gaseous HCHO, name: formaldehyde
functional: binary-encounter-Bethe (BEB) theory on Hartree-Fock orbitals with an ωB97M-V threshold
maximum total electron-impact ionization cross section: 3.83 Å²

(2×1) Si(100) with one hydrogen atom chemisorbed on each atom of the surface dimers, etch step (*Si)2(*SiH)SiF + HF(g) + H2O(g) → (*Si)(*SiH)SiF2 + *SiH + H2O(g) (HF breaking the Si-Si back bond, with H2O as the proton's relay; biaxially strained by +2%), 1.23 nm² cell
functional: HSE06-D3(BJ)//r²SCAN+rVV10
remark: not checked against measurements
E_coads (both molecules before reaction, negative when bound): -0.85 eV
ΔE (separated reactants → separated products): -0.74 eV
relative energy of the adsorbed product state (separated reactants = 0): -1.08 eV
E_des of the gaseous product: 0.34 eV

wurtzite GaN, (0001) film at +1% biaxial strain, uniform polarization reversal through the layered hexagonal structure
functional: DFT-r2SCAN
half of the polarisation reversal 2P_s along the c-axis: 129.8 μC/cm2

HZO (No. 7), Si replacing Hf paired with a vacancy on the O sublattice (Si(Hf)–V(O)), an ordered alloy, in its lowest form at each charge
functional: DFT-r2SCAN
remark: not checked against measurements
(0/-) CTL above the VBM: 3.85 eV
pressure coefficient of ε(0/-1) − EV: -15 meV/GPa
∂(E_CBM − ε(0/-1))/∂P: 28 meV/GPa

Al3Hf (No. 139), N replacing Al (N(Al)), the 2b Al site, D022 structure
functional: DFT-r2SCAN
ΔV_rel, 256-site supercell: -6.0 Å3
separation between the defect atom and its nearest Hf neighbour: 2.24 Å
Bader charge on the N point-defect atom: -1.60 e

gaseous Zr(OMe)⁻, triplet, anion of: methoxozirconium
functional: ωB97X-D3(BJ)
Hirshfeld atomic charge of Zr: -0.65 e
net Hirshfeld charge on the methoxide ligand: -0.35 e
Hirshfeld spin density on Zr: 1.97
Hirshfeld spin pop. on OMe: 0.03

ruthenium aluminide (No. 221), 1/2[1-11](110) slip
functional: DFT-r2SCAN
magnitude of the slip vector: 2.584 Å

hydroxylated monoclinic ZrO2(-111), with 4.5 bridging OH per nm², N atom (in C6H4N3; bonded to N and C; accepting an H bond from O) of reacted benzotriazole (split into C6H4N3 (on Zr) and H (on O)), coverage 0.75 per nm²
functional: r²SCAN on r²SCAN+rVV10 geometries
remark: other products may be lower
N Bader charge (ground state): -0.72 e
QTAIM charge of N in the presence of the core hole, including the hole's charge: -0.80 e
core-hole-induced increase in the adsorbate's Bader electron count (overestimates CT): 0.20